DFT results

## H2K3NpO6 (Pccn, No. 56)
r2SCAN shifted to the HSE06 gap + SOC results
index of refraction along a at a wavelength of 589 nm: 1.74
index of refraction along b at a wavelength of 589 nm: 1.78
RI at 589 nm (along c): 1.68

## Cs2NiTe2 (Immm)
r2SCAN+rVV10 shifted to the HSE06 gap results
index of refraction along a at a wavelength of 589 nm: 3.13
index of refraction along b at a wavelength of 589 nm: 2.55
RI at 589 nm (along c): 2.21

## CsO8PuS2 (P-1, No. 2)
r2SCAN shifted to the HSE06 gap results
refractive index n at 11° from [100] (λ = 589 nm): 1.58
refractive index at 589 nm for light polarized at 28° to b: 1.59
principal index of refraction at λ = 589 nm with vibration direction 19° from c: 1.60

## F2Ra2Te (I4/mmm, No. 139)
r2SCAN+rVV10 shifted to the HSE06 gap results
real part of the refractive index at 589 nm with the electric field perpendicular to c: 2.18
RI at 589 nm (along c): 2.09

## C26H20N2S6 (P-1, No. 2)
r2SCAN+rVV10 shifted to the HSE06 gap results
principal index of refraction at λ = 589 nm with vibration direction 29° from c: 1.73
refractive index at 589 nm for light polarized at 28° to b: 1.50
refractive index n at 24° from [100] (λ = 589 nm): 2.44

## Ag2F6HgLi2 (C2/m, No. 12)
r2SCAN shifted to the HSE06 gap results
refractive index n at 30° from [100] (λ = 589 nm): 1.70
principal index of refraction at λ = 589 nm with vibration direction 49° from c: 1.76
index of refraction along b at a wavelength of 589 nm: 1.78

## Ho2(CO3)(OH)4 (P2_1/c, No. 14)
r2SCAN+rVV10 shifted to the HSE06 gap results
principal index of refraction at λ = 589 nm with vibration direction 3° from c: 1.65
index of refraction along b at a wavelength of 589 nm: 1.72
refractive index (589 nm, nearly ⊥ bc plane): 1.74

## Br6CuRb (P-1, No. 2)
r2SCAN+rVV10 shifted to the HSE06 gap results
refractive index at 589 nm for light polarized at 29° to b: 2.00
refractive index n at 39° from [100] (λ = 589 nm): 1.84
principal index of refraction at λ = 589 nm with vibration direction 20° from c: 3.18

## Br6InTlV (P-31c, No. 163)
r2SCAN+U+rVV10 shifted to the HSE06 gap results
real part of the refractive index at 589 nm with the electric field perpendicular to c: 2.11
RI at 589 nm (along c): 2.05

## C14H17N5OS2Zn (P-1, No. 2)
r2SCAN+rVV10 shifted to the HSE06 gap results
refractive index at 589 nm for light polarized at 31° to b: 1.76
refractive index n at 42° from [100] (λ = 589 nm): 1.84
principal index of refraction at λ = 589 nm with vibration direction 26° from c: 1.91

## B3N3H3Br3 (Pnma)
r2SCAN+rVV10 shifted to the HSE06 gap results
index of refraction along a at a wavelength of 589 nm: 1.76
index of refraction along b at a wavelength of 589 nm: 1.81
RI at 589 nm (along c): 1.66

## MnNa2Se4Th (P2/m, No. 10)
r2SCAN+rVV10 shifted to the HSE06 gap results
refractive index (589 nm, nearly ⊥ ab plane): 2.47
index of refraction along b at a wavelength of 589 nm: 2.68
refractive index n at 3° from [100] (λ = 589 nm): 2.71

## B2Cs2HfO6 (R-3m, No. 166)
r2SCAN+rVV10 shifted to the HSE06 gap results
real part of the refractive index at 589 nm with the electric field perpendicular to c: 1.80
RI at 589 nm (along c): 1.72

## Na3GaH6 (Cmc21)
r2SCAN shifted to the HSE06 gap results
index of refraction along a at a wavelength of 589 nm: 1.66
index of refraction along b at a wavelength of 589 nm: 1.67
RI at 589 nm (along c): 1.64

## C13H12ClN3O4 (C2/c, No. 15)
r2SCAN+rVV10 shifted to the HSE06 gap results
RI at 589 nm (along c): 1.57
index of refraction along b at a wavelength of 589 nm: 1.93
RI (589 nm, ⊥ bc plane): 3.18

## C2H2Cl2N2PbS2 (P2_12_12_1, No. 19)
r2SCAN+rVV10 shifted to the HSE06 gap results
index of refraction along a at a wavelength of 589 nm: 2.05
index of refraction along b at a wavelength of 589 nm: 2.20
RI at 589 nm (along c): 2.30